crystal	system	functional	remark	result
gaseous C2F5CH=CH2	name: 3,3,4,4,4-pentafluoro-1-butene	binary-encounter-Bethe (BEB) theory on Hartree-Fock orbitals with an ωB97M-V threshold	not checked against measurements	total electron-impact ionization cross section at 100 eV 11.2 Å²; total electron-impact ionization cross section at 200 eV 10.2 Å²; total electron-impact ionization cross section at 500 eV 6.67 Å²; total electron-impact ionization cross section at 1000 eV 4.24 Å²
a free-standing (100) film of 4 cation layers cut from antipolar orthorhombic (Pbca) HfO2	indexed on a 10.0 × 5.2 × 5.0 Å cell, bare	one-shot HSE06 on r2SCAN+rVV10 orbitals and geometries	not checked against measurements	energy of the crystal that it was cut from relative to the bulk monoclinic (P21/c) phase 56.9 meV per cation